Compound	Symmetry	Functional	Remark	Highest zone-center phonon frequency [cm-1]
NiPdZrSi2	I-4m2, tetragonal	HISS	without LO-TO splitting	522